| Crystal | Symmetry | Functional | Result |
|---|---|---|---|
| VCoRhZn | P4mm | r²SCAN | plasma frequency 2.64 eV; rms Fermi velocity 2.44 ×10⁵ m/s; resistivity times mean free path 18.8 ×10⁻¹⁶ Ω m²; lowest plasma frequency 2.55 eV; highest plasma frequency 2.81 eV; resistivity times mean free path along best axis 16.8 ×10⁻¹⁶ Ω m² |
| Mn2Ni9Sn | P4/mmm | r²SCAN | plasma frequency 4.73 eV; rms Fermi velocity 4.36 ×10⁵ m/s; resistivity times mean free path 11.7 ×10⁻¹⁶ Ω m²; lowest plasma frequency 4.60 eV; highest plasma frequency 4.79 eV; resistivity times mean free path along best axis 10.8 ×10⁻¹⁶ Ω m² |
| Y2Pt4ZnGe3 | P-4m2 | r²SCAN | plasma frequency 4.46 eV; rms Fermi velocity 5.57 ×10⁵ m/s; resistivity times mean free path 14.1 ×10⁻¹⁶ Ω m²; lowest plasma frequency 3.22 eV; highest plasma frequency 4.96 eV; resistivity times mean free path along best axis 11.2 ×10⁻¹⁶ Ω m² |
| MnNiCuGa | F-43m | r²SCAN | plasma frequency 6.37 eV; rms Fermi velocity 7.17 ×10⁵ m/s; resistivity times mean free path 9.05 ×10⁻¹⁶ Ω m²; spin polarisation of current 54 % |
| WTcIr2 | Cmcm | r²SCAN | plasma frequency 5.21 eV; rms Fermi velocity 5.51 ×10⁵ m/s; resistivity times mean free path 10.8 ×10⁻¹⁶ Ω m²; lowest plasma frequency 4.49 eV; highest plasma frequency 6.10 eV; resistivity times mean free path along best axis 8.12 ×10⁻¹⁶ Ω m² |
| Ta2V4Zn3N3 | C2/c | r²SCAN | plasma frequency 2.54 eV; rms Fermi velocity 2.55 ×10⁵ m/s; resistivity times mean free path 20.7 ×10⁻¹⁶ Ω m²; lowest plasma frequency 1.77 eV; highest plasma frequency 2.85 eV; resistivity times mean free path along best axis 16.0 ×10⁻¹⁶ Ω m² |
| HfNbAs | Pnma | r²SCAN | plasma frequency 3.27 eV; rms Fermi velocity 3.91 ×10⁵ m/s; resistivity times mean free path 19.8 ×10⁻¹⁶ Ω m²; lowest plasma frequency 2.78 eV; highest plasma frequency 3.55 eV; resistivity times mean free path along best axis 17.0 ×10⁻¹⁶ Ω m² |
| Dy3Os | Pnma | r²SCAN | plasma frequency 2.07 eV; rms Fermi velocity 2.61 ×10⁵ m/s; resistivity times mean free path 32.5 ×10⁻¹⁶ Ω m²; lowest plasma frequency 2.03 eV; highest plasma frequency 2.11 eV; resistivity times mean free path along best axis 30.5 ×10⁻¹⁶ Ω m² |
| BaSr2LaPt | P4/mmm | r²SCAN | plasma frequency 2.27 eV; rms Fermi velocity 3.41 ×10⁵ m/s; resistivity times mean free path 34.3 ×10⁻¹⁶ Ω m²; lowest plasma frequency 2.15 eV; highest plasma frequency 2.48 eV; resistivity times mean free path along best axis 27.0 ×10⁻¹⁶ Ω m² |
| Y3Ni7Al2 | R-3m | r²SCAN | plasma frequency 3.52 eV; rms Fermi velocity 3.23 ×10⁵ m/s; resistivity times mean free path 13.7 ×10⁻¹⁶ Ω m²; lowest plasma frequency 2.73 eV; highest plasma frequency 4.71 eV; resistivity times mean free path along best axis 8.26 ×10⁻¹⁶ Ω m² |
| Hf2Co | Pnma | r²SCAN | plasma frequency 3.05 eV; rms Fermi velocity 2.95 ×10⁵ m/s; resistivity times mean free path 17.5 ×10⁻¹⁶ Ω m²; lowest plasma frequency 2.50 eV; highest plasma frequency 3.37 eV; resistivity times mean free path along best axis 15.0 ×10⁻¹⁶ Ω m² |
| Sc6Sn2O | P-3m1 | r²SCAN | plasma frequency 2.34 eV; rms Fermi velocity 2.80 ×10⁵ m/s; resistivity times mean free path 27.3 ×10⁻¹⁶ Ω m²; lowest plasma frequency 1.93 eV; highest plasma frequency 2.52 eV; resistivity times mean free path along best axis 24.6 ×10⁻¹⁶ Ω m² |
| Y4BiAsTe2 | P2/m | r²SCAN+rVV10 | plasma frequency 3.60 eV; rms Fermi velocity 5.83 ×10⁵ m/s; resistivity times mean free path 23.5 ×10⁻¹⁶ Ω m²; lowest plasma frequency 3.27 eV; highest plasma frequency 3.82 eV; resistivity times mean free path along best axis 20.9 ×10⁻¹⁶ Ω m² |
| La4RuIn2 | P21/m | r²SCAN | plasma frequency 1.54 eV; rms Fermi velocity 2.00 ×10⁵ m/s; resistivity times mean free path 45.7 ×10⁻¹⁶ Ω m²; lowest plasma frequency 1.39 eV; highest plasma frequency 1.64 eV; resistivity times mean free path along best axis 39.7 ×10⁻¹⁶ Ω m² |
| HfVSb | I4/mmm | r²SCAN | plasma frequency 2.98 eV; rms Fermi velocity 3.65 ×10⁵ m/s; resistivity times mean free path 21.2 ×10⁻¹⁶ Ω m²; lowest plasma frequency 2.51 eV; highest plasma frequency 3.19 eV; resistivity times mean free path along best axis 18.6 ×10⁻¹⁶ Ω m² |
| TiTaMo | C2/m | r²SCAN | plasma frequency 4.08 eV; rms Fermi velocity 3.45 ×10⁵ m/s; resistivity times mean free path 11.3 ×10⁻¹⁶ Ω m²; lowest plasma frequency 3.69 eV; highest plasma frequency 4.58 eV; resistivity times mean free path along best axis 9.21 ×10⁻¹⁶ Ω m² |